DFT results

compound  system  theory  remark  result
ZnO (hexagonal, P63mc) with 6.25% Sn occupancy on the Zn site (2.6×10²¹ cm⁻³)  non-SOC calculation, ordered array of neutral impurities, host at its undoped r2SCAN lattice constants  TASK on r²SCAN geometries  not checked against measurements; the conduction band edge is ill-defined  E(lowest split CBM level, doped) − E_CBM(undoped) -1.375 eV; spectral weight of the lowest level of the split conduction band edge 55 %; energy shift on doping of the second-lowest component of the split conduction band minimum 1.157 eV; spectral weight of the second-lowest level of the split conduction band edge 40 %
amorphous multicomponent oxide with In, Ga and Zn cations in a mole ratio of 1:1:2  Ga atom (bonded to 4 O; 3.17 Å from the defect) at an O vacancy holding one H (charge +1; as H on metal; the missing O was bonded to 2 Ga and 1 Zn; nearest metals Ga at 1.8 Å, Ga at 2.1 Å, Ga at 3.2 Å, Zn at 3.4 Å and Zn at 3.4 Å)  LAK on r²SCAN geometries  such values missed their lab check; a learned potential made the glass; includes a lasting rearrangement of the glass  gallium-71 quadrupolar coupling C_Q 13.8 MHz